First-principles data

Within r²SCAN, CrPd3Co2O6 (C2/m) is found to have a density of states within about 0.4 eV of the Fermi level of 0.171 states/eV per atom, a spin polarisation near the Fermi level of -1.00 % and a largest spin moment on one atom of 2.765 μB. Within PBEsol, Sn3CSi12 (P3m1) is found to have a density of 3.544 g/cm³, a mean distance to the nearest neighbour of 2.254 Å, a lattice constant a of 7.760 Å, a lattice constant c of 6.337 Å, a mean distance from Sn to its 4 nearest neighbours of 2.555 Å and a mean distance from C to its 4 nearest neighbours of 1.973 Å. a (11-20)-oriented MgHg2S2Se surface (P3m1) (4.2 Å thin film) was studied in PBE, where its electron affinity equals 3.47 eV. Within PBEsol, the (110) surface of gamma-TiAl (P4/mmm) (7.9 Å film) is found to have a surface energy of 1.83 J/m². Within PBE, Li2SiMoTe6 (Cm) is found to have a theoretical widest gap near the Fermi level of 0.202 eV and a theoretical gap between filled and empty levels of 0.202 eV. A neutral Sb vacancy in In2AlAs2Sb (P3m1) (24-atom cell, from the pure elements) was studied in SevenNet-0+D3(BJ) (machine-learned potential), where its defect formation energy equals 1.00 eV. Within r²SCAN+D3(BJ), a sheet of CdTeMoO6 (P-421m) (1 layer thick) is found to have a mean electron mass of 1.06 electron masses. The (001) surface of monoclinic HfO2 (P21/c) (10.5 Å film) was studied in r²SCAN (remark: doubtful: a label or description may not fit the structure that was computed), where its ionization potential equals 7.53 eV. a (001)-oriented BeHg2Zn surface (P21) (18.8 Å thin film) was studied in PBEsol, where its mean distance to the nearest neighbour equals 2.387 Å, its distance between the film's outermost nuclei equals 19.00 Å and its shortest distance between two atoms equals 2.330 Å. Within r²SCAN, N substituting for S in Ca3GeS (Pnma) (12.5% N) (remark: doubtful: the moment doesn't fit the electron count, so bands are partly filled on this k-mesh) is found to have a net spin moment of the cell of 0.734 μB and a largest spin moment on one atom of 0.054 μB. Within r²SCAN, Zn replacing Li (Zn_{Li}) (site 1 of 2) in Li2TaNbO6 (R3) (substituted fraction x = 1/8) is found to have a substitution energy of 3.16 eV. Within rev-vdW-DF2, a sheet of InGaSSe (P63mc) (1 layer) is found to have an energy of formation of -0.52 eV per atom. Within PBEsol, a neutral Zn monovacancy (V_{Zn}) (site 4 of 4) in MgZn2Te3 (P3m1) (simulation box of 36 atoms) is found to have a largest spin moment on one atom of 0.009 μB. InGaAlP3 (Cm) was studied in PBEsol, where its hole mass (harmonic mean over directions) equals 0.243 m_e, its shear modulus (Hill average) equals 42.55 GPa, its Young's modulus (Hill average) equals 108.2 GPa, its Poisson's ratio (Hill average) equals 0.272 and its Vickers hardness (empirical estimate) equals 6.425 GPa. Within PBEsol, the (11-20) surface of NiCu2Al (R-3m) (5.2 Å film) is found to have a theoretical band gap of 0.00 eV. Within r²SCAN+D3(BJ), I replacing Te (I_{Te}) (site 2 of 2) in Hf4TaS6Te4 (P-3m1) (substituted fraction x = 1/16) is found to have a substitution energy of -0.15 eV.